Simulation summary

Formula; Theory; Remark; Result
isolated Mo adatom on one Re layer pseudomorphic with Ru(0001); transition-state theory on RPBE with r2SCAN+rVV10's prefactor; "not checked against measurements; the added element's arrangement is assumed"; "surface-diffusion hop rate per path, lowest-barrier direction, 25 °C 40000 s⁻¹; surface-diffusion hop rate per path, lowest-barrier direction, 100 °C 1.5e+06 s⁻¹; surface-diffusion hop rate per path, lowest-barrier direction, 250 °C 9.7e+07 s⁻¹; surface-diffusion hop rate per path, lowest-barrier direction, 400 °C 9.7e+08 s⁻¹"
lone Co ad-atom on Cu(110); transition-state theory on RPBE with r2SCAN+rVV10's prefactor; "the same calculation in r2SCAN+rVV10 missed its lab check on barriers; the prefactor is assumed, and may be tenfold off"; "surface-diffusion hop rate per path, lowest-barrier direction, 25 °C 3.7e+07 s⁻¹; surface-diffusion hop rate per path, lowest-barrier direction, 100 °C 3.8e+08 s⁻¹; surface-diffusion hop rate per path, lowest-barrier direction, 250 °C 5.5e+09 s⁻¹; surface-diffusion hop rate per path, lowest-barrier direction, 400 °C 2.4e+10 s⁻¹"
a single Ti adatom on Mo(110); transition-state theory on RPBE with r2SCAN+rVV10's prefactor; the same calculation in r2SCAN+rVV10 missed its lab check on barriers; "surface-diffusion hop rate per path, lowest-barrier direction, 25 °C 8.2e+06 s⁻¹; surface-diffusion hop rate per path, lowest-barrier direction, 100 °C 1.1e+08 s⁻¹; surface-diffusion hop rate per path, lowest-barrier direction, 250 °C 2e+09 s⁻¹; surface-diffusion hop rate per path, lowest-barrier direction, 400 °C 1e+10 s⁻¹"
a single Ru adatom on W(110) under 3% of biaxial tension; transition-state theory on PBEsol with r2SCAN+rVV10's prefactor; not checked against measurements; "surface-diffusion hop rate per path, lowest-barrier direction, 25 °C 0.0041 s⁻¹; surface-diffusion hop rate per path, lowest-barrier direction, 100 °C 3.4 s⁻¹; surface-diffusion hop rate per path, lowest-barrier direction, 250 °C 7500 s⁻¹; surface-diffusion hop rate per path, lowest-barrier direction, 400 °C 530000 s⁻¹"
single Rh adatom on Rh(111) with 25% of the surface-layer atoms replaced by Ru; transition-state theory on PBEsol; "not checked against measurements; the added element's arrangement is assumed"; "surface-diffusion hop rate per path, lowest-barrier direction, 25 °C 19000 s⁻¹; surface-diffusion hop rate per path, lowest-barrier direction, 100 °C 810000 s⁻¹; surface-diffusion hop rate per path, lowest-barrier direction, 250 °C 5.8e+07 s⁻¹; surface-diffusion hop rate per path, lowest-barrier direction, 400 °C 6.2e+08 s⁻¹"
a single P adatom on Co(0001); transition-state theory on RPBE; "the same calculation in r2SCAN+rVV10 missed its lab check on barriers; only a scale, as the barrier is under 3 kT"; surface-diffusion hop rate per path, lowest-barrier direction, 400 °C 3.9e+11 s⁻¹